trigonal Ni2Ga2Al(01-12) surface (space group P-3m1), treated as non-magnetic by DFT-r2SCAN → work function Φ 4.79 eV
orthorhombic Sc3InO6 (space group Pcca) by DFT-HSE06 → calculated band gap Eg 5.00 eV